* AgMgY₂ (Fm-3m): DFT-r2SCAN mean net atomic charge of Y from Bader analysis 1.34 e, mean net atomic charge of Mg from Bader analysis -0.50 e, mean net atomic charge of Ag from Bader analysis -2.18 e
* Y3Ir2PdAl3 (P-62m): DFT-r2SCAN mean net atomic charge of Y from Bader analysis 1.67 e, mean net atomic charge of Ir from Bader analysis -2.83 e, mean net atomic charge of Pd from Bader analysis -2.90 e, mean net atomic charge of Al from Bader analysis 1.18 e
* Au₄Cu₅Mn (C2/m): DFT-r2SCAN mean net atomic charge of Mn from Bader analysis 0.95 e, mean net atomic charge of Cu from Bader analysis 0.23 e, mean net atomic charge of Au from Bader analysis -0.52 e
* SrCaCr(PO4)2 (P-1): r2SCAN+U mean net atomic charge of Sr from Bader analysis 1.71 e, mean net atomic charge of Ca from Bader analysis 1.64 e, mean net atomic charge of Cr from Bader analysis 1.47 e, mean net atomic charge of P from Bader analysis 3.86 e, mean net atomic charge of O from Bader analysis -1.57 e
* Tl3ICl2 (Immm): r2SCAN+rVV10 mean net atomic charge of Tl from Bader analysis 0.68 e, mean net atomic charge of I from Bader analysis -0.57 e, mean net atomic charge of Cl from Bader analysis -0.73 e
* Mo₁₄VZr (Cmmm): DFT-r2SCAN mean net atomic charge of Zr from Bader analysis 1.15 e, mean net atomic charge of V from Bader analysis 0.70 e, mean net atomic charge of Mo from Bader analysis -0.13 e
* SrLaAu2 (Amm2): DFT-r2SCAN mean net atomic charge of Sr from Bader analysis 1.35 e, mean net atomic charge of La from Bader analysis 1.48 e, mean net atomic charge of Au from Bader analysis -1.42 e
* MgAs₂S₄ (C2/m): r2SCAN+rVV10 mean net atomic charge of Mg from Bader analysis 1.70 e, mean net atomic charge of As from Bader analysis 0.79 e, mean net atomic charge of S from Bader analysis -0.82 e
* LiInSi2O6 (C2/c): DFT-r2SCAN mean net atomic charge of Li from Bader analysis 0.91 e, mean net atomic charge of In from Bader analysis 2.04 e, mean net atomic charge of Si from Bader analysis 3.34 e, mean net atomic charge of O from Bader analysis -1.60 e
* ordered W₀.₂₅Mo₀.₇₅S₂ (P-6m2): r2SCAN+rVV10 mean net atomic charge of W from Bader analysis 1.46 e, mean net atomic charge of Mo from Bader analysis 1.31 e, mean net atomic charge of S from Bader analysis -0.67 e
* K2MnPo2 (Ibam): r2SCAN+rVV10 mean net atomic charge of K from Bader analysis 0.78 e, mean net atomic charge of Mn from Bader analysis 0.79 e, mean net atomic charge of Po from Bader analysis -1.18 e
* BeBrCl (Ima2): r2SCAN+rVV10 mean net atomic charge of Be from Bader analysis 1.71 e, mean net atomic charge of Br from Bader analysis -0.83 e, mean net atomic charge of Cl from Bader analysis -0.88 e
* AlCo₃Zr₂ (P6₃/mmc): DFT-r2SCAN mean net atomic charge of Zr from Bader analysis 1.35 e, mean net atomic charge of Co from Bader analysis -1.31 e, mean net atomic charge of Al from Bader analysis 1.23 e
* CuBaF₄ (I4/mcm): r2SCAN+U mean net atomic charge of Ba from Bader analysis 1.74 e, mean net atomic charge of Cu from Bader analysis 1.39 e, mean net atomic charge of F from Bader analysis -0.78 e
* C₁₃H₁₃FO₄S (P-1): r2SCAN+rVV10 mean net atomic charge of C from Bader analysis 0.24 e, mean net atomic charge of H from Bader analysis 0.08 e, mean net atomic charge of O from Bader analysis -1.22 e, mean net atomic charge of S from Bader analysis 1.38 e, mean net atomic charge of F from Bader analysis -0.69 e
* ordered K₂.₅Li₀.₅Bi (P6₃/mmc): r2SCAN+rVV10 mean net atomic charge of K from Bader analysis 0.71 e, mean net atomic charge of Li from Bader analysis 0.83 e, mean net atomic charge of Bi from Bader analysis -2.20 e
* LaCa₂Sr₈ (C2/m): DFT-r2SCAN mean net atomic charge of Sr from Bader analysis 0.54 e, mean net atomic charge of Ca from Bader analysis -0.96 e, mean net atomic charge of La from Bader analysis -2.37 e
* Pt₂AgSe₄ (Fd-3m): DFT-r2SCAN mean net atomic charge of Ag from Bader analysis 0.29 e, mean net atomic charge of Pt from Bader analysis 0.17 e, mean net atomic charge of Se from Bader analysis -0.16 e
* Hg₂RbFr₂F₇ (I4/mmm): DFT-r2SCAN mean net atomic charge of Fr from Bader analysis 0.93 e, mean net atomic charge of Rb from Bader analysis 0.92 e, mean net atomic charge of Hg from Bader analysis 1.29 e, mean net atomic charge of F from Bader analysis -0.77 e
* Bi₂YF₁₁ (Ibam): DFT-r2SCAN mean net atomic charge of Y from Bader analysis 2.46 e, mean net atomic charge of Bi from Bader analysis 2.66 e, mean net atomic charge of F from Bader analysis -0.71 e
* Al₄Co₅Hf (P4/mmm): DFT-r2SCAN mean net atomic charge of Hf from Bader analysis 1.33 e, mean net atomic charge of Co from Bader analysis -1.77 e, mean net atomic charge of Al from Bader analysis 1.88 e
* RhBa₄O₂ (Cmcm): r2SCAN+rVV10 mean net atomic charge of Ba from Bader analysis 1.16 e, mean net atomic charge of Rh from Bader analysis -1.73 e, mean net atomic charge of O from Bader analysis -1.46 e
* AlNiBa (P2₁3): DFT-r2SCAN mean net atomic charge of Ba from Bader analysis 1.13 e, mean net atomic charge of Ni from Bader analysis -1.96 e, mean net atomic charge of Al from Bader analysis 0.82 e
* Ca4Pd3Ge (Pmm2): DFT-r2SCAN mean net atomic charge of Ca from Bader analysis 1.35 e, mean net atomic charge of Pd from Bader analysis -1.42 e, mean net atomic charge of Ge from Bader analysis -1.16 e